ZnHfN2 (space group P3m1) by r2SCAN meta-GGA → modulus of rigidity (Hill average) 93.81 GPa, VRH-averaged elastic modulus E 243.4 GPa, elastic stiffness c11 379.3 GPa, elastic stiffness c12 137.6 GPa, elastic stiffness c13 96.74 GPa
KCrS2O8 (space group P-3) by GGA-PBEsol → modulus of rigidity (Hill average) 25.58 GPa, VRH-averaged elastic modulus E 59.08 GPa, elastic stiffness c11 89.64 GPa, elastic stiffness c12 5.74 GPa, elastic stiffness c13 15.64 GPa, elastic stiffness c33 30.08 GPa
Zr2C (space group P-3m1) by PET-MAD-S 1.6 (machine-learned potential) → modulus of rigidity (Hill average) 66.05 GPa, VRH-averaged elastic modulus E 163.7 GPa, elastic stiffness c11 239.6 GPa, elastic stiffness c12 51.24 GPa, elastic stiffness c13 44.26 GPa, elastic stiffness c33 190.6 GPa
Pt3Co5Pd2 (space group P3m1) by PET-OMat-S (machine-learned potential) → modulus of rigidity (Hill average) 75.34 GPa, VRH-averaged elastic modulus E 200.2 GPa, elastic stiffness c11 328.8 GPa, elastic stiffness c12 147.6 GPa, elastic stiffness c13 121.8 GPa, elastic stiffness c33 314.4 GPa